DFT results

compound	symmetry	case	functional	result
C$_2$TaTi	P4/mmm, No. 123	-	PBE	lowest zone-centre optic mode frequency (negative when imaginary) 238.3 cm^-1
PtCu2	P-3m1	-	EAM (force field)	lowest zone-centre optic mode frequency (negative when imaginary) 69.85 cm^-1
Ba$_2$GaN$_4$Ta	P4mm, No. 99	-	MACE-MPA-0+D3(BJ) (machine-learned potential)	lowest zone-centre optic mode frequency (negative when imaginary) 70.69 cm^-1
LuN	Fm-3m	-0.8% biaxial strain in the (001) plane	PBEsol	lowest zone-centre optic mode frequency (negative when imaginary) 187.5 cm^-1
Ru2RhNi	Pmmm	-	PET-OMat-S (machine-learned potential)	lowest zone-centre optic mode frequency (negative when imaginary) 137.6 cm^-1
AlGaN$_3$Sc	I4mm, No. 107	-	PBEsol	lowest zone-centre optic mode frequency (negative when imaginary) 137.0 cm^-1
ordered Hg$_{0.5}$Zn$_{0.5}$S$_{0.5}$Se$_{0.5}$	R3m, No. 160	biaxial ε$_∥$ = +2%, (0001) plane	PBE	lowest zone-centre optic mode frequency (negative when imaginary) 35.16 cm^-1
InGaB2N4	P-42m	-	SevenNet-l3i5+D3(BJ) (machine-learned potential)	lowest zone-centre optic mode frequency (negative when imaginary) 165.0 cm^-1
CdZnSSe	Pmm2	-	Stillinger-Weber (force field)	lowest zone-centre optic mode frequency (negative when imaginary) 126.1 cm^-1
AgBiCl4	C2/m	-	optB88-vdW	lowest zone-centre optic mode frequency (negative when imaginary) 21.98 cm^-1
GeSi$_5$	P3m1, No. 156	at p = 1 GPa	PET-MAD-S 1.6 (machine-learned potential)	lowest zone-centre optic mode frequency (negative when imaginary) 57.92 cm^-1
AlTi	P$\bar{6}$m2, No. 187	at p = 12 GPa	MEAM (force field)	lowest zone-centre optic mode frequency (negative when imaginary) 244.0 cm^-1
Cu$_5$MgO$_6$	P3m1, No. 156	-	MACE-MPA-0 (machine-learned potential)	lowest zone-centre optic mode frequency (negative when imaginary) 35.22 cm^-1
ordered InTe$_{0.5}$Se$_{0.25}$S$_{0.25}$	Cm, No. 8	-	PET-OMAD-S (machine-learned potential)	lowest zone-centre optic mode frequency (negative when imaginary) -34.86 cm^-1
WC-type NW	-	(0001) in-plane biaxial strain of +2%, no out-of-plane cell relaxation	LDA	lowest zone-centre optic mode frequency (negative when imaginary) 443.0 cm^-1
Br$_3$CdRb	Pm$\bar{3}$m, No. 221	-	PBEsol	lowest zone-centre optic mode frequency (negative when imaginary) 23.59 cm^-1; Δn (n$_e$ − n$_o$) 0.000
Al$_4$N$_3$P	P$\bar{4}$3m, No. 215	-	PET-OMAD-S (machine-learned potential)	lowest zone-centre optic mode frequency (negative when imaginary) 213.1 cm^-1
ordered Al$_{1.5}$Ga$_{0.5}$O$_3$	Cm, No. 8	biaxial ε$_∥$ = +1.5%, (010) plane	PET-OMAD-S (machine-learned potential)	lowest zone-centre optic mode frequency (negative when imaginary) 149.3 cm^-1
MoRu	P4/mmm, No. 123	keeping the MoCu lattice	PBE	lowest zone-centre optic mode frequency (negative when imaginary) 150.3 cm^-1
N$_7$Nb$_2$Ta$_2$V$_3$	C2/m, No. 12	-	PET-OMAD-S (machine-learned potential)	lowest zone-centre optic mode frequency (negative when imaginary) -161.7 cm^-1
HfSSe	P3m1, No. 156	uniaxial [1$\bar{1}$00] strain of +1.5%, laterally clamped	PET-OMAD-S+D3(BJ) (machine-learned potential)	lowest zone-centre optic mode frequency (negative when imaginary) 112.0 cm^-1
PtPd2Cd	C2/m	-	PET-MAD-S 1.6 (machine-learned potential)	lowest zone-centre optic mode frequency (negative when imaginary) 81.72 cm^-1
AlB2-type HfB2	P6/mmm	+0.8% biaxial strain in the (0001) plane	PW91	lowest zone-centre optic mode frequency (negative when imaginary) 430.0 cm^-1
ordered Si$_{0.5}$Ge$_{0.5}$	Pmna, No. 53	-	PBE	lowest zone-centre optic mode frequency (negative when imaginary) 72.56 cm^-1
ordered Ge$_{0.25}$Si$_{0.75}$O$_2$	C2, No. 5	-	r2SCAN	lowest zone-centre optic mode frequency (negative when imaginary) 60.91 cm^-1
ordered Cd$_{0.5}$Zn$_{0.5}$Se$_{0.5}$Te$_{0.5}$	R3m, No. 160	biaxial ε$_∥$ = -2.4%, (10$\bar{1}$0) plane	Stillinger-Weber (force field)	lowest zone-centre optic mode frequency (negative when imaginary) 68.38 cm^-1
ordered TaSi$_{0.5}$Ge$_{0.5}$	Pmm2, No. 25	uniaxially strained by +0.5% along [010]	PBEsol	lowest zone-centre optic mode frequency (negative when imaginary) 124.9 cm^-1
In3AlAs3Bi	Amm2	-	PBEsol	lowest zone-centre optic mode frequency (negative when imaginary) 10.88 cm^-1
LaTiAl4	P6/mmm	+4.5% uniaxial strain along [11-20], other dimensions held	PET-MAD-S 1.6 (machine-learned potential)	lowest zone-centre optic mode frequency (negative when imaginary) 101.5 cm^-1
cubic perovskite MgO$_3$Sn	-	-	CHGNet 0.3.0 (machine-learned potential)	lowest zone-centre optic mode frequency (negative when imaginary) -342.9 cm^-1
GaO$_4$V$_2$	Fd$\bar{3}$m, No. 227	-	SevenNet-l3i5 (machine-learned potential)	lowest zone-centre optic mode frequency (negative when imaginary) 88.37 cm^-1
InGaAl2N4	P-42m	-	PBE	lowest zone-centre optic mode frequency (negative when imaginary) 152.1 cm^-1